Simulation summary

r²SCAN+rVV10 predicts that an SnS-type monolayer of SiGeSeTe (Si and Te above, Ge and Se below) (in a form with the polar displacement turned along the zigzag axis, on the polar form's lattice) (remark: not checked against measurements; the gap closes away from the polar form, so it's sensitive to the k-mesh) has a relative energy (polar phase set to zero) of 186.27 meV per 4-atom cell.

r²SCAN+rVV10 gives an SnS-type monolayer of SiGeTe2 (Si and Te above, Ge and Te below) (lowest form kept from a search in a 2×2 cell, on the polar form's lattice, space group Pm) (remark: not checked against measurements; the gap closes away from the polar form, so it's sensitive to the k-mesh; the gap closes, so it's sensitive to the k-mesh; only roughly relaxed, and may have returned to the polar or another known form) a relative energy (polar phase set to zero) of 0.00 meV per 4-atom cell.